At the rSCAN level, ordered Mo₀.₃₇₅W₀.₆₂₅ (C2) shows a density of states N(E) averaged over approximately EF ± 0.2 eV of 0.473 states/eV per atom.
At the PBEsol level, TaSi2CGe2 (Imm2) shows a density of states N(E) averaged over approximately EF ± 0.2 eV of 0.324 states/eV per atom, a Hill shear modulus of 32.94 GPa, an E_Hill of 89.96 GPa, a νH of 0.365, a longitudinal acoustic velocity (polycrystalline average) of 4.990 km/s and an aggregate shear-wave velocity VS of 2.298 km/s.
At the SOGGA level, Y₂Pt₂Sn (Immm) shows a density of states N(E) averaged over approximately EF ± 0.2 eV of 0.667 states/eV per atom, an intraband plasma frequency ωp (isotropic average) of 4.059 eV and an orientationally averaged ρλ figure of merit of 15.72 10⁻¹⁶ Ω m².
At the HSE06 level, VC₂ (P6/mmm) (using the VB₂ cell parameters) shows a density of states N(E) averaged over approximately EF ± 0.2 eV of 0.386 states/eV per atom, a degree of spin polarisation around EF of 30.27 % and a largest atomic spin magnetic moment of 1.607 μB.
At the vdW-DF level, BaLaZn2Si2 (P-3m1) shows a density of states N(E) averaged over approximately EF ± 0.2 eV of 0.576 states/eV per atom.
According to HSEsol, SrMg₂La (P4/mmm) has a density of states N(E) averaged over approximately EF ± 0.2 eV of 0.711 states/eV per atom.
According to HSE12s, VAu (P4/mmm) has a density of states N(E) averaged over approximately EF ± 0.2 eV of 0.580 states/eV per atom and a mean magnitude of the group velocity on the Fermi surface of 4.378 10⁵ m/s.
According to PBEsol, NiInAs (P4/nmm) has a density of states N(E) averaged over approximately EF ± 0.2 eV of 0.416 states/eV per atom, an intraband plasma frequency ωp (isotropic average) of 4.819 eV, a bare in-plane plasma frequency ωp,ab of 4.758 eV, a free-carrier plasma energy in the c direction of 4.938 eV, an orientationally averaged ρλ figure of merit of 13.31 10⁻¹⁶ Ω m² and an in-plane ρ0 × λ (⊥ c) of 13.98 10⁻¹⁶ Ω m².